{"compound": "GeI2Sr4Te", "space_group": "P2/m", "system": "under uniaxial strain of +3% in the [100] direction, other dimensions fixed", "method": "r²SCAN", "remark": "without LO-TO splitting", "top optical phonon [cm⁻¹]": 161}